| Compound | System | Functional | Remark | Mean initial-state chemical shift in O 1s binding energy with respect to the same sites in the defect-free host [eV] |
|---|---|---|---|---|
| InGaZnO4 in a low-density amorphous state at 5.53 g/cm³ | 12 O atoms (those within 4 Å of the defect) at interstitial H (charge -1; as H on metal; nearest metals Ga at 1.5 Å, Ga at 2.7 Å, Ga at 2.8 Å, Ga at 3.2 Å and Zn at 3.3 Å) | r²SCAN | not checked against measurements; a learned potential made the glass; usually not the lowest form at this charge; includes a lasting rearrangement of the glass; without the cell's charged background, about 0.2 eV higher per unit of positive charge | -0.27 |
| amorphous In-Ga-O with In:Ga = 3:1 | 10 non-hydroxyl O atoms (those within 4 Å of the defect) at interstitial H (charge -1; as a hydroxyl; nearest metals In at 2.6 Å, In at 2.6 Å, In at 2.9 Å, In at 3.2 Å and In at 3.5 Å) | r²SCAN | not checked against measurements; a learned potential made the glass; metals trap two of the electrons, and in HSE06 such forms are almost never as stable as charge +1; without the cell's charged background, about 0.2 eV higher per unit of positive charge | 0.08 |
| amorphous In-Ga-O with In:Ga = 1:2 | 12 O atoms (those within 4 Å of the defect) at an O vacancy holding one H (charge -1; as H on metal; the missing O was bonded to 1 In and 2 Ga; nearest metals Ga at 1.8 Å, In at 2.1 Å, Ga at 2.4 Å, In at 3.0 Å and Ga at 3.6 Å) | r²SCAN | not checked against measurements; a learned potential made the glass; it may ionize in a larger cell; metals trap two of the electrons, and in HSE06 such forms are almost never as stable as charge +1; without the cell's charged background, about 0.2 eV higher per unit of positive charge | -0.11 |
| non-crystalline In–Ga–Zn oxide with [In]:[Ga]:[Zn] = 3:1:2 | 12 O atoms (those within 4 Å of the defect) at an O vacancy (charge 0; the missing O was bonded to 4 In; nearest metals In at 2.0 Å, In at 2.1 Å, In at 2.2 Å, In at 2.6 Å and Ga at 3.5 Å) | r²SCAN | not checked against measurements; a learned potential made the glass; includes a lasting rearrangement of the glass | 0.17 |
| amorphous Ga-Zn-O with Ga:Zn = 1:5 | 11 non-hydroxyl O atoms (those within 4 Å of the defect) at interstitial H (charge +1; as a hydroxyl; nearest metals Zn at 2.5 Å, Ga at 2.5 Å, Zn at 2.5 Å, Zn at 2.6 Å and Zn at 2.7 Å) | r²SCAN | not checked against measurements; a learned potential made the glass; without the cell's charged background, about 0.2 eV higher per unit of positive charge | 0.11 |
| amorphous Ga-Zn-O with Ga:Zn = 1:1 | 11 non-hydroxyl O atoms (those within 4 Å of the defect) at interstitial H (charge -1; as a hydroxyl; nearest metals Ga at 2.3 Å, Zn at 2.4 Å, Zn at 2.6 Å, Zn at 2.7 Å and Zn at 2.9 Å) | r²SCAN | not checked against measurements; a learned potential made the glass; metals trap two of the electrons; without the cell's charged background, about 0.2 eV higher per unit of positive charge | -0.02 |
| amorphous In-Zn oxide (In:Zn = 5:1) | 11 O atoms (those within 4 Å of the defect) at interstitial H (charge -1; as H on metal; nearest metals Zn at 1.7 Å, In at 1.9 Å, In at 2.3 Å, In at 3.1 Å and In at 3.4 Å) | r²SCAN | not checked against measurements; a learned potential made the glass; usually not the lowest form at this charge; without the cell's charged background, about 0.2 eV higher per unit of positive charge | -0.09 |
| non-crystalline In–Ga–Zn oxide with [In]:[Ga]:[Zn] = 2:1:3 | 10 O atoms (those within 4 Å of the defect) at interstitial H (charge -1; as H on metal; nearest metals Zn at 1.7 Å, Zn at 1.8 Å, Zn at 1.9 Å, Ga at 3.5 Å and In at 3.5 Å) | r²SCAN | not checked against measurements; a learned potential made the glass; usually not the lowest form at this charge; includes a lasting rearrangement of the glass; without the cell's charged background, about 0.2 eV higher per unit of positive charge | 0.08 |
| non-crystalline In–Ga–Zn oxide with [In]:[Ga]:[Zn] = 1:3:6 | 8 non-hydroxyl O atoms (those within 4 Å of the defect) at interstitial H (charge -1; as a hydroxyl; nearest metals Zn at 2.2 Å, Zn at 2.4 Å, Ga at 2.4 Å, Zn at 2.7 Å and Zn at 2.8 Å) | r²SCAN | not checked against measurements; a learned potential made the glass; metals trap two of the electrons, and in HSE06 such forms are almost never as stable as charge +1; includes a lasting rearrangement of the glass; without the cell's charged background, about 0.2 eV higher per unit of positive charge | -0.04 |
| amorphous In-Ga-Zn oxide (In:Ga:Zn = 1:3:2) | 12 O atoms (those within 4 Å of the defect) at an O vacancy holding one H (charge +1; as H on metal; the missing O was bonded to 2 In and 1 Ga; nearest metals In at 1.9 Å, In at 2.1 Å, Ga at 2.8 Å, Zn at 3.3 Å and Ga at 3.4 Å) | r²SCAN | not checked against measurements; a learned potential made the glass; without the cell's charged background, about 0.2 eV higher per unit of positive charge | 0.13 |
| amorphous In-Ga-O with In:Ga = 2:1 | 11 O atoms (those within 4 Å of the defect) at an O vacancy (charge +2; the missing O was bonded to 4 In; nearest metals In at 1.8 Å, In at 2.3 Å, In at 2.5 Å, In at 2.8 Å and Ga at 3.5 Å) | r²SCAN | not checked against measurements; a learned potential made the glass; includes a lasting rearrangement of the glass; without the cell's charged background, about 0.2 eV higher per unit of positive charge | 0.27 |